Computed values

formula, symmetry, functional, result
BaPt₂In, No. 166, DFT-LDA, density of states within about 0.2 eV of the Fermi level 0.424 states/eV per atom; mean Fermi velocity 5.493 10⁵ m/s
LiNi₂IO₆, No. 146, r²SCAN, magnetic moment 0.00 μB/atom